[GGA-PBEsol] cubic GeInSb (No. 198): E_form = 0.20 eV/atom
[r2SCAN meta-GGA] cubic AlCoMn2 (No. 216), (110) biaxial strain, ε = +3% (remark: doubtful: the run may have ended in a false, metastable or unconverged electronic or spin state): net spin moment = 2.00 μ_B/atom [observed: unstrained AlCoMn2 (inverse Heusler, F-43m): saturation moment per atom 0.5 μB]
[HSE06 hybrid DFT] rhombohedral NP2W3 (No. 155): density of electronic states g(E) within roughly 0.4 eV on either side of the Fermi level = 0.403 states/eV per atom
[LAK] trigonal ordered Ba0.5Ca0.5MgIn (No. 164): density of electronic states g(E) within roughly 0.2 eV on either side of the Fermi level = 0.553 states/eV per atom